Y8Si3Te3Se (space group R-3m), neutral vacant silicon site, 30-atom supercell, elemental reference states by rev-vdW-DF2 (remark: doubtful: it includes the strain energy of another functional's geometry) → defect formation energy 2.62 eV
Al4AgPd3Y2 (space group P-4m2), neutral vacant palladium site (4-fold site), 30-atom supercell, elemental reference states by r2SCAN → defect formation energy 2.38 eV